| compound | system | method | remark | result |
|---|---|---|---|---|
| reaction Ru(cyclo[C(CHCH3)CHCHCHCH])(dmpd)* → Ru(dmpd)* + cyclo[C(CHCH3)CHCHCHCH]* on Ru(10-11) | dmpd: 2,4-dimethylpentadienyl | RPBE//rev-vdW-DF2 | this method puts whole depositions too far uphill; close to its periodic image, so may depend on the cell's size | ΔE_r (each adsorbed species calculated separately) -1.15 eV |
| conversion of adsorbed CCCCHO and adsorbed oxygen into adsorbed CCCCO and adsorbed OH on Mo(110) | - | r²SCAN+rVV10//rev-vdW-DF2 | not checked against measurements | ΔE_r (each adsorbed species calculated separately) 1.53 eV |
| I loss from adsorbed SiI₂N(C(CH₃)(NCH(CH₃)₂))(CH(CH₃)₂) to give SiIN(C(CH₃)(NCH(CH₃)₂))(CH(CH₃)₂)* and I* on the Si termination of NiSi₂(111) | - | optB88-vdW//rev-vdW-DF2 | not checked against measurements | ΔE_r (each adsorbed species calculated separately) -0.53 eV |
| amorphous Si₃N₄ with surface densities of 4.3 NH₂ and 4.3 NH per nm² | reaction [C5H7O2]* + RuCpEt(CO)2 → [C5H7O2]Ru(C5H5)Et(CO)* + CO (RuCpEt(CO)2 = dicarbonyl(cyclopentadienyl)(ethyl)ruthenium) at a full inhibitor layer of acetylacetone (enol) (bound by Hacac + NH2* → C5H7O2* + NH3; 3.4 per nm²), 1.16 nm² periodic slab model | optB88-vdW//r²SCAN+rVV10 | not checked against measurements; its edge-sharing tetrahedra may be unusually reactive; one patch of a glass that a learned potential made; the slab has a lower form | reaction energy from the separated reactants to the adsorbed products 1.03 eV; E(separated products) − E(separated reactants) 1.04 eV |